Formula	Symmetry	Case	Functional	Remark	Result
interstitial B in amorphous Ta50N32O18	-	initially placed in the largest voids and relaxed, averaged over sites	RPBE on r2SCAN geometries	not checked against measurements; a learned potential made the glass; the glass settled further at some sites	solution energy (against bulk B) 0.35 eV
amorphous-phase Ta2O5	-	one triplet O2 molecule, lowest-energy interstitial site of one cell, centre 3.24 Å from the nearest pristine host atom, shortest nonbonded contact O···O 2.95 Å	PBE0-D3(BJ) on r2SCAN+rVV10 geometries	not checked against measurements; a learned potential made the glass; the search can miss sites where the gas takes an electron or reacts	solution energy (from the free gas, negative if bound) -0.26 eV
interstitial Pd in amorphous InGaZnO4	-	q = +2, E_F = E_g/2 above the VBM, average of the lowest-energy sites of all cells	PBEsol on r2SCAN geometries	not checked against measurements; a learned potential made the glass	solution energy (against bulk Pd) -0.19 eV; solution energy (against a free Pd atom) -4.63 eV
MoN	Pnma	Li_Mo, Δμ_i ≤ 0 and vacancy E_f ≥ 0 as the only bounds on the rich limits, no limits from other compounds	PBEsol on r2SCAN geometries	not checked against measurements; the perfect host can distort, which makes this less sure	solution energy (Mo-rich, Li from bulk Li) -0.74 eV; solution energy (N-rich, Li from bulk Li) -1.81 eV
interstitial Rh in amorphous Na2Si2O5	-	q = +2, E_F = E_g/2 above the VBM, average of the lowest-energy sites of all cells	r2SCAN+rVV10 on r2SCAN geometries	not checked against measurements; a learned potential made the glass	solution energy (against bulk Rh) 2.62 eV; solution energy (against a free Rh atom) -3.17 eV
CoSi2	Fm-3m	Ir_Co, Δμ_i ≤ 0 and vacancy E_f ≥ 0 as the only bounds on the rich limits, no limits from other compounds	PBEsol on r2SCAN geometries	not checked against measurements	solution energy (Co-rich, Ir from bulk Ir) 0.28 eV; solution energy (Si-rich, Ir from bulk Ir) -1.45 eV
interstitial Mo in amorphous As2Se3	-	q = 0, average of the lowest-energy sites of the cells	r²SCAN	not checked against measurements; a learned potential made the glass; the guest binds to a flaw of the glass in some cells; the glass settled further in some cells	solution energy (against bulk Mo) -0.20 eV; solution energy (against a free Mo atom) -5.81 eV
interstitial Zn in amorphous Ti47N33O20	-	initially placed in the largest voids and relaxed, averaged over sites	PBEsol on r2SCAN geometries	not checked against measurements; a learned potential made the glass; the glass settled further at some sites	solution energy (against bulk Zn) 1.14 eV
TiAlN2	I41/amd	Cr_i, chemically ordered alloy	r²SCAN	not checked against measurements	solution energy (against bulk Cr) 8.82 eV
TaN	P-62m	Rh_N	r²SCAN	not checked against measurements; may not be converged with the cell's size	solution energy (against bulk Rh and N2) 7.64 eV
MoC	P-6m2	Zr on Mo's site, rich limits set by the pure elements or spontaneous vacancies, ignoring other compounds	RPBE on r2SCAN geometries	not checked against measurements	solution energy (Mo-rich, Zr from bulk Zr) 0.80 eV; solution energy (C-rich, Zr from bulk Zr) 0.43 eV
extra Ag atom in methyl-doped organosilicate glass (SiCOH) at one CH3 to three Si	-	q = +2, E_F = E_g/2 above the VBM, average of the lowest-energy sites of all cells	HSE06 on r2SCAN geometries	not checked against measurements; the glass is a bond-switching model	solution energy (against a free Ag atom) 2.91 eV
HfB2	P6/mmm	Si_B	RPBE on r2SCAN geometries	not checked against measurements; may not be converged with the cell's size	solution energy (against bulk Si and bulk B) 2.69 eV
Ni2Al3	P-3m1	Ta_Ni, Δμ_i ≤ 0 and vacancy E_f ≥ 0 as the only bounds on the rich limits, no limits from other compounds	r²SCAN	not checked against measurements; may not be converged with the cell's size	solution energy (Ni-rich, Ta from bulk Ta) 4.12 eV; solution energy (Al-rich, Ta from bulk Ta) 2.53 eV
interstitial Sr in amorphous SiBCN containing 8% H	-	q = 0, average of the lowest-energy sites of the cells	HSE06 on r2SCAN geometries	not checked against measurements; the glass is a bond-switching model; the guest binds to a flaw of the glass in some cells; the glass settled further in some cells	solution energy (against a free Sr atom) -4.44 eV
ScAl	Pm-3m	Mo_Sc, Δμ_i ≤ 0 and vacancy E_f ≥ 0 as the only bounds on the rich limits, no limits from other compounds	RPBE on r2SCAN geometries	not checked against measurements	solution energy (Sc-rich, Mo from bulk Mo) 1.61 eV; solution energy (Al-rich, Mo from bulk Mo) 0.75 eV
AuAl2	Fm-3m	Li_Al	PBEsol on r2SCAN geometries	not checked against measurements	solution energy (against bulk Li and bulk Al) 0.20 eV
TaSi2	P6222	La on Ta's site, rich limits set by the pure elements or spontaneous vacancies, ignoring other compounds	RPBE on r2SCAN geometries	not checked against measurements	solution energy (Ta-rich, La from bulk La) 3.78 eV; solution energy (Si-rich, La from bulk La) 2.45 eV
an extra Ni atom in amorphous MgSiO3	-	charge +2, Fermi level at mid-gap, mean over cells' lowest sites	r²SCAN	not checked against measurements; a learned potential made the glass; the glass settled further in some cells	solution energy (against bulk Ni) 1.84 eV; solution energy (against a free Ni atom) -2.75 eV
Mo2C	Pbcn	F trapped at a vacancy of Mo, F next to 3 Mo and 1 C, including the vacancy's formation, F taken from HF with release of H2, removed Mo referred to the pure element	RPBE on rescaled r2SCAN geometries	not checked against measurements	solution energy (without zero-point energy) 3.88 eV; solution energy (with zero-point energy from r2SCAN) 3.83 eV
IrSi	Pnma	F trapped at a vacancy of Si, F next to 4 Ir, including the vacancy's formation, F taken from F2 gas, removed Si referred to the pure element	RPBE on rescaled r2SCAN geometries	not checked against measurements	solution energy (without zero-point energy) 2.05 eV; solution energy (with zero-point energy from r2SCAN) 2.06 eV
Nb	Im-3m	Ag_i	PBEsol on r2SCAN geometries	not checked against measurements	solution energy (against bulk Ag) 4.36 eV
Ta2AlC	P63/mmc	Sn_i	PBEsol on r2SCAN geometries	not checked against measurements; it pushes an atom of Al off its site	solution energy (against bulk Sn) 2.61 eV
TiSi	Pnma	S trapped at a vacancy of Ti, S next to 1 Si and 4 Ti, host Si displaced off the lattice sites, including the vacancy's formation, S taken from H2S with release of H2, removed Ti referred to the pure element	RPBE on rescaled r2SCAN geometries	not checked against measurements	solution energy (without zero-point energy) 3.53 eV; solution energy (with zero-point energy from r2SCAN) 3.45 eV